First-principles data

| Formula | Space group | Case | Functional | Remark | Result | experiment |
|---|---|---|---|---|---|---|
| W₄TaN₅ | #187 | neutral v(W) (site 1 of 2), 40 atoms/cell | hybrid DFT (HSE06) | - | density of states within about 0.4 eV of the Fermi level 0.259 states/eV per atom | - |
| Ruddlesden-Popper Ba2SnO4 | I4/mmm | Ru substituting for Sn, 1 in 5 | hybrid DFT (HSE06) | - | calculated widest gap near the Fermi level 2.331 eV; calculated gap between filled and empty levels 2.331 eV; net spin moment of the cell 2 μB; largest spin moment on one atom 1.287 μB | - |
| Co₅Si(101) slab | #123 | 9.9 Å slab | DFT-PBEsol | - | surface energy 2.60 J/m² | - |
| NaIrPb2O6 | R3 | neutral Na vacancy, 40-atom cell | DFT (r2SCAN) | - | density of states within about 0.4 eV of the Fermi level 0.401 states/eV per atom | - |
| L12 Pt3Sn | Pm-3m | W substituting for Sn, 1 in 8 | DFT-PBEsol | doubtful | substitution energy 1.05 eV | - |
| InCo₂Hf₂ | #127 | - | PET-OMat-S (machine-learned potential) | - | bulk modulus 135 GPa | - |
| β′-MoO₃ | #14 | Sn(Mo) (site 1 of 2), 1 out of 8 | DD-RSH-CAM | - | calculated widest gap near the Fermi level 2.178 eV; calculated gap between filled and empty levels 0.000 eV | undoped MoO3 (α, orthorhombic): band gap = 3.0 eV (bulk, approximate value) |
| Al₂PAs | #156 | neutral Asᵢ, 64 atoms/cell | r2SCAN+D4 | doubtful | net spin moment of the cell 0.111 μB; largest spin moment on one atom 0.020 μB | - |
| Cs2SnCl3Br | I4mm | (100) surface, 5.5 Å film | hybrid DFT (HSE06) | - | mean distance to the nearest neighbour 2.932 Å; distance between the film's outermost nuclei 2.643 Å; shortest distance between two atoms 2.573 Å | - |
| SrLi₂Na₂P₂(112̄0) slab | #166 | 11.1 Å slab | r2SCAN+D3(BJ)-ATM | - | electron affinity 2.28 eV | - |
| CuMoZr₂ | #225 | - | HISS | - | density of states within about 0.4 eV of the Fermi level 0.566 states/eV per atom | - |
| PtAu3 | Pmm2 | - | vdW-DF-cx | - | density of states within about 0.4 eV of the Fermi level 0.460 states/eV per atom | - |
| SnCsSbBr₆ | #149 | - | DFT (r2SCAN) | - | lowest optical phonon at the zone centre (negative if imaginary) -43.23 cm⁻¹ | - |
| Rh₂YCa(110) slab | #123 | 7.1 Å slab | hybrid DFT (HSE06) | - | density of states within about 0.2 eV of the Fermi level 0.488 states/eV per atom | - |
| TaNb2W8 | C2/m | (110) surface, 9.3 Å film | hybrid DFT (HSE06) | - | calculated band gap 0.00 eV | - |
| YLuTa2O8 | C2 | F substituting for O (site 4 of 4), 12.5% F | r2SCAN+rVV10 | - | net spin moment of the cell 1 μB; largest spin moment on one atom 0.565 μB | - |